Calculated properties

- Zn4BeS5 (I-4m2): r2SCAN meta-GGA electron DOS effective mass 0.24 m₀, conduction-band effective DOS at 300 K 3e+18 cm⁻³, energy separation to the next conduction band 0.37 eV, effective mass (holes) 0.72 m₀, density-of-states mass md* for holes 1.5 m₀, 300 K effective density of valence-band states NV 4.6e+19 cm⁻³
- Cs3La2PuTe6 (No. 12): r²SCAN+rVV10 electron DOS effective mass 12 m₀, conduction-band effective DOS at 300 K 1.1e+21 cm⁻³, E(next same-spin CB) − E(lowest CB) 0.00 eV, separation between Ec↑ and Ec↓ 0.67 eV, effective mass (holes) 6.2 m₀, density-of-states mass md* for holes 2.4 m₀
- PbP2O7 (No. 4): r2SCAN meta-GGA electron DOS effective mass 0.71 m₀, conduction-band effective DOS at 300 K 1.5e+19 cm⁻³, energy separation to the next conduction band 1.29 eV, effective mass (holes) 8.2 m₀, density-of-states mass md* for holes 9.4 m₀, 300 K effective density of valence-band states NV 7.2e+20 cm⁻³
- Tl3Cu3Ta2S8 (No. 5): r²SCAN+rVV10 electron DOS effective mass 1.0 m₀, conduction-band effective DOS at 300 K 2.5e+19 cm⁻³, energy separation to the next conduction band 0.00 eV, effective mass (holes) 1.9 m₀, density-of-states mass md* for holes 2.7 m₀, 300 K effective density of valence-band states NV 1.1e+20 cm⁻³
- Li5CeTe4 (No. 71): r²SCAN+rVV10 electron DOS effective mass 15 m₀, conduction-band effective DOS at 300 K 1.4e+21 cm⁻³, E(next same-spin CB) − E(lowest CB) 0.00 eV, density-of-states mass md* for holes 26 m₀, 300 K effective density of valence-band states NV 3.3e+21 cm⁻³, spacing between the uppermost valence band and the next one of like spin 0.57 eV
- Tl2SrCrCl6 (No. 2): r²SCAN+U+rVV10 electron DOS effective mass 3.1 m₀, conduction-band effective DOS at 300 K 1.4e+20 cm⁻³, E(next same-spin CB) − E(lowest CB) 0.70 eV, separation between Ec↑ and Ec↓ 0.67 eV, effective mass (holes) 2.9 m₀, density-of-states mass md* for holes 4.4 m₀
- Ba3PbHf2O9 (P-3m1): r2SCAN meta-GGA electron DOS effective mass 2.1 m₀, conduction-band effective DOS at 300 K 7.6e+19 cm⁻³, energy separation to the next conduction band 1.58 eV, effective mass (holes) 2.1 m₀, density-of-states mass md* for holes 6.9 m₀, 300 K effective density of valence-band states NV 4.6e+20 cm⁻³
- Fr2SrF4 (No. 139): r2SCAN meta-GGA electron DOS effective mass 0.41 m₀, conduction-band effective DOS at 300 K 6.6e+18 cm⁻³, energy separation to the next conduction band 1.47 eV, effective mass (holes) 9.9 m₀, density-of-states mass md* for holes 13 m₀, 300 K effective density of valence-band states NV 1.1e+21 cm⁻³
- SrY2S4 (No. 63): r²SCAN+rVV10 electron DOS effective mass 0.66 m₀, conduction-band effective DOS at 300 K 1.4e+19 cm⁻³, energy separation to the next conduction band 0.15 eV, effective mass (holes) 1.1 m₀, density-of-states mass md* for holes 1.6 m₀, 300 K effective density of valence-band states NV 4.9e+19 cm⁻³
- Si (Imma): r2SCAN meta-GGA electron DOS effective mass 1.1 m₀, conduction-band effective DOS at 300 K 2.9e+19 cm⁻³, energy separation to the next conduction band 0.31 eV, effective mass (holes) 0.39 m₀, density-of-states mass md* for holes 0.56 m₀, 300 K effective density of valence-band states NV 1.1e+19 cm⁻³; vs experimental value: Si (phase not stated): hole mass = 0.16 m_e (smallest effective mass)
- Li3BaFeN3 (No. 148): r2SCAN meta-GGA electron DOS effective mass 9.6 m₀, conduction-band effective DOS at 300 K 7.5e+20 cm⁻³, E(next same-spin CB) − E(lowest CB) 0.00 eV, effective mass (holes) 5.4 m₀, density-of-states mass md* for holes 6.8 m₀, 300 K effective density of valence-band states NV 4.4e+20 cm⁻³
- C6H7N2NaO6 (No. 2): r²SCAN+rVV10 electron DOS effective mass 8.9 m₀, conduction-band effective DOS at 300 K 6.6e+20 cm⁻³, energy separation to the next conduction band 0.19 eV, effective mass (holes) 16 m₀, density-of-states mass md* for holes 11 m₀, 300 K effective density of valence-band states NV 9.1e+20 cm⁻³
- C14H8Cl4N2OS (No. 2): r²SCAN+rVV10 electron DOS effective mass 8.1 m₀, conduction-band effective DOS at 300 K 5.8e+20 cm⁻³, energy separation to the next conduction band 0.00 eV, effective mass (holes) 39 m₀, density-of-states mass md* for holes 13 m₀, 300 K effective density of valence-band states NV 1.2e+21 cm⁻³
- SnP4O11 (No. 64): r2SCAN meta-GGA electron DOS effective mass 0.84 m₀, conduction-band effective DOS at 300 K 1.9e+19 cm⁻³, energy separation to the next conduction band 0.28 eV, effective mass (holes) 7.0 m₀, density-of-states mass md* for holes 6.4 m₀, 300 K effective density of valence-band states NV 4.1e+20 cm⁻³
- K2Ag2ZrSe4 (No. 21): r²SCAN+rVV10 electron DOS effective mass 0.42 m₀, conduction-band effective DOS at 300 K 6.8e+18 cm⁻³, energy separation to the next conduction band 0.66 eV, effective mass (holes) 0.97 m₀, density-of-states mass md* for holes 1.1 m₀, 300 K effective density of valence-band states NV 3e+19 cm⁻³
- C4H9Br3FMnN (No. 4): r²SCAN+rVV10 electron DOS effective mass 11 m₀, conduction-band effective DOS at 300 K 9.2e+20 cm⁻³, E(next same-spin CB) − E(lowest CB) 0.01 eV, effective mass (holes) 6.5 m₀, density-of-states mass md* for holes 7.1 m₀, 300 K effective density of valence-band states NV 4.7e+20 cm⁻³
- KNa3Pa2S6 (C2/m): r2SCAN meta-GGA electron DOS effective mass 5.8 m₀, conduction-band effective DOS at 300 K 3.5e+20 cm⁻³, E(next same-spin CB) − E(lowest CB) 0.06 eV, density-of-states mass md* for holes 21 m₀, 300 K effective density of valence-band states NV 2.4e+21 cm⁻³, spacing between the uppermost valence band and the next one of like spin 0.07 eV
- K2ZrV2O8 (No. 147): r2SCAN meta-GGA electron DOS effective mass 4.7 m₀, conduction-band effective DOS at 300 K 2.6e+20 cm⁻³, energy separation to the next conduction band 0.00 eV, effective mass (holes) 12 m₀, density-of-states mass md* for holes 21 m₀, 300 K effective density of valence-band states NV 2.4e+21 cm⁻³
- Rb2Ac2ZrS6 (C2/m): r²SCAN+rVV10 electron DOS effective mass 0.95 m₀, conduction-band effective DOS at 300 K 2.3e+19 cm⁻³, energy separation to the next conduction band 0.23 eV, effective mass (holes) 3.8 m₀, density-of-states mass md* for holes 6.9 m₀, 300 K effective density of valence-band states NV 4.5e+20 cm⁻³
- Zn5SeS4 (No. 119): r2SCAN meta-GGA electron DOS effective mass 0.18 m₀, conduction-band effective DOS at 300 K 2e+18 cm⁻³, energy separation to the next conduction band 1.11 eV, effective mass (holes) 0.77 m₀, density-of-states mass md* for holes 1.8 m₀, 300 K effective density of valence-band states NV 6e+19 cm⁻³
- K3Sr2USe6 (No. 12): r²SCAN+rVV10 electron DOS effective mass 6.2 m₀, conduction-band effective DOS at 300 K 3.9e+20 cm⁻³, E(next same-spin CB) − E(lowest CB) 0.01 eV, density-of-states mass md* for holes 21 m₀, 300 K effective density of valence-band states NV 2.5e+21 cm⁻³, spacing between the uppermost valence band and the next one of like spin 0.19 eV
- TlFe2Cl8 (C2/m): r²SCAN+U+rVV10 electron DOS effective mass 4.9 m₀, conduction-band effective DOS at 300 K 2.7e+20 cm⁻³, E(next same-spin CB) − E(lowest CB) 0.85 eV, effective mass (holes) 3.6 m₀, density-of-states mass md* for holes 4.3 m₀, 300 K effective density of valence-band states NV 2.2e+20 cm⁻³
- Tl3Ce3NpSe8 (R-3m): r²SCAN+rVV10 electron DOS effective mass 7.8 m₀, conduction-band effective DOS at 300 K 5.4e+20 cm⁻³, E(next same-spin CB) − E(lowest CB) 0.01 eV, separation between Ec↑ and Ec↓ 0.85 eV, density-of-states mass md* for holes 22 m₀, 300 K effective density of valence-band states NV 2.5e+21 cm⁻³
- C8H16CoO12 (P-1): r²SCAN+U+rVV10 electron DOS effective mass 4.1 m₀, conduction-band effective DOS at 300 K 2.1e+20 cm⁻³, E(next same-spin CB) − E(lowest CB) 0.21 eV, effective mass (holes) 2.6 m₀, density-of-states mass md* for holes 3.9 m₀, 300 K effective density of valence-band states NV 1.9e+20 cm⁻³